formula  space group  case  functional  remark  result
Al₂PSb  Cm  As_Sb (site 1 of 3), 16.7% As  revTPSS  -  calculated widest gap near the Fermi level 0.827 eV; calculated gap between filled and empty levels 0.827 eV
La-Sc-Ni compound La₃ScNi₈  Cm  V_Ni× (site 1 of 4), 36-atom cell, from the pure elements  N12  doubtful: it includes the strain energy of another functional's geometry  defect formation energy 1.14 eV
B₇P₂As₃Sb₂  R3m  -  HSE06 hybrid DFT  -  calculated widest gap near the Fermi level 1.004 eV; calculated gap between filled and empty levels 1.004 eV
Mo-Pt compound MoPt₄  I4/mmm  -  vdW-DF-cx  -  density of states within about 0.4 eV of the Fermi level 1.025 states/eV per atom
Hf₄SSe₇  P3m1  V_Se× (site 4 of 7), 36-atom cell  DFT-LDA  doubtful  net spin moment of the cell 0.036 μB; largest spin moment on one atom 0.004 μB
(010)-oriented CaHOF surface  Pmn2₁  11.1 Å film  GGA-PBEsol  -  electron affinity 1.63 eV
barium zirconium tin oxide (Ba₂ZrSnO₆)  Fm-3m  Pb_Sn, 1 in 4  MACE-MPA-0 (machine-learned potential)  -  substitution energy 2.74 eV
HfZrS₂Se₂  P3m1  Cl_S (site 3 of 4), 1 in 12  r²SCAN+D3(BJ)  -  lattice constant a 3.703 Å; lattice constant c 24.19 Å; mean distance from the doped site to its 3 nearest neighbours 2.720 Å; change in volume per atom -0.013 %